Computed values

Task: estimate the r2SCAN+rVV10 result for the reaction H(g) → H(surface) on H adsorbed on clean Co(0001), coverage 4.8 nm⁻² (0.63 nm² cell) (remark: this method missed its lab check).
Answer: mean reaction energy between zero coverage and this coverage -2.96 eV

Task: estimate the HSE06 ΔSCF on r2SCAN+rVV10 geometries result for a surface Hf atom (bonded to 4 O and 3 H, and to B of the adsorbate; 0.8 Å below the adsorbate-free surface's top heavy atom) beside reacted B2H6 (split into BH2 (on Hf and O) and BH4 (on Hf)) on HfO2(001) (monoclinic, clean surface) (coverage 0.95 per nm²) (remark: its lab check passed, but had no case like this; the surface is metastable, as it has a lower form; its calibration, in a metal, may not carry over; other products may be lower; less sure for a transition metal in a compound).
Answer: Hf 4f7/2 binding energy (referenced to the vacuum level of the adsorbate-free surface, calibrated to one measured line) 21.93 eV

Task: estimate the r2SCAN meta-GGA result for oxygen vacancy in amorphous In–Ga–Sn–O (In:Ga:Sn = 1:1:1) (Fermi level at the conduction band minimum, against ½O2) (remark: a learned potential made the glass; not checked against measurements).
Answer: standard deviation of the site-dependent formation energy for the charge state q = +2 0.73 eV

Q: What does r2SCAN+rVV10 give for a Pca2_1 Hf0.5Zr0.5O2 (001) slab in vacuum (6 cation layers) (polar axis c, Hf and Zr in alternate planes, 1×2 cell, with 2 × (OH⁻ added on the positive face and H⁺ added on the negative face), doped with 1 Be for Hf and 1 O vacancy per 53 Å² cell, dopants in the outermost cation layer at the polarization's negative face) (remark: not checked against measurements; includes a lasting rearrangement of the host; sensitive to the arrangement of H)?
A: The change in vacuum-level discontinuity on dopant incorporation (surface with positive polarization charge minus surface with negative polarization charge) is -0.30 eV.

Task: estimate the rev-vdW-DF2 result for the reaction NiCp(NO)* → Ni(NO)* + (Cp)* on Si-terminated NiSi2(111) precovered with 7.8 H per nm² (1.15 nm² cell) (remark: this method missed its lab check on clean surfaces' barriers; the layer rearranges into a higher form than its reference, and a lower one may exist; the path may rise further; only an estimate, as no saddle converged).
Answer: forward activation barrier from the adsorbed reactant 1.31 eV and saddle-point energy with respect to the gaseous reactant 0.77 eV

Task: estimate the PBEsol on HSE06 geometries result for an Os dopant on an Al site in wurtzite AlN in P63mc (charge -1, spin 1, about C3v symmetry, nucleus: Os with 4 N at 2.11 to 2.17 Å, part of the defect and with the most spin).
Answer: Voronoi spin population of the atom 1.190 electrons

Q: What does B3LYP-D4/C-PCM give for transition state 4 for HF2⁻-mediated Si-N bond scission in Si(NH2)2(OH)-NHSiH3, a cluster model of SiN_x, in aqueous solution (1 further explicit water, etchant at 1 mol/L, associative path; at this point: Si-N breaks)?
A: The r(Si–N_leaving) is 2.373 Å and the magnitude of the imaginary vibrational frequency is 159 cm⁻¹.

Task: estimate the binary-encounter-Bethe (BEB) theory on G0W0 levels//ωB97X-D3(BJ) result for gaseous GeMeBr2 (name: dibromo(methyl)germanium) (remark: this method missed its lab check).
Answer: peak electron-impact TICS 15.6 Å²

Q: What does rev-vdW-DF2 give for the reaction Si2H6* → 2 SiH3* on Co/Si-terminated CoSi(100) precovered with 3.2 Me-amd per nm² (1.56 nm² cell, Me-amd: N,N'-dimethylacetamidinate) (remark: this method missed its lab check on clean surfaces' barriers; the layer has a lower arrangement that the search missed; the saddle has no imaginary mode on a rigid slab)?
A: The E_a,rev (from separately adsorbed products) is 1.02 eV and the saddle-point energy with respect to the gaseous reactant is -0.66 eV.

Q: What does one-shot HSE06 on r2SCAN+rVV10 orbitals and geometries give for a free-standing (101) film of 6 cation layers cut from tetragonal (P42/nmc) ZrO2 (indexed on a 3.6 × 3.6 × 5.2 Å cell, bare, doped with 2 Nd for Zr and 1 O vacancy per 45 Å² cell, dopants in the outermost cation layer) (remark: not checked against measurements; the k-mesh can miss a band edge; 4f levels left out)?
A: The vacuum level on the side nearer the dopants minus the valence band edge energy is 7.56 eV, the ionization energy at the surface far from the dopants is 7.82 eV, the dopant-side electron affinity is 2.14 eV, the χ (surface far from the dopants) is 2.40 eV and the calculated VBM–CBM gap (counting any surface states) is 5.42 eV.

Task: estimate the r2SCAN+rVV10 result for GaS in P63/mmc (β-GaS-type structure, in tension along [0001], other stresses relaxed).
Answer: ε_trans (⊥ load, ⊥ [2-1-10]) at ε_axial = +1% -0.1 %, ε_trans (⊥ load, ⊥ [2-1-10]) at ε_axial = +1.75% -0.1 %, ε_trans (⊥ load, ⊥ [2-1-10]) at ε_axial = +2.5% -0.1 % and ε_trans (⊥ load, ⊥ [2-1-10]) at ε_axial = +3.8% -0.2 %

Task: estimate the optB88-vdW//rev-vdW-DF2 result for the reaction Rh(acac)(cod)* → Rh(cyclo[CH2CH2CHCHCH2CHCHCH])(acac)* + H* on Rh(211) precovered with 11.2 B per nm² (1.78 nm² cell, acac: acetylacetonate, cod: 1,5-cyclooctadiene) (remark: the same calculation in rev-vdW-DF2 missed its lab check on clean surfaces' barriers; the barrier may be far too high, as the path may not begin at the reactant's lowest pose).
Answer: saddle-point energy with respect to the gaseous reactant -2.00 eV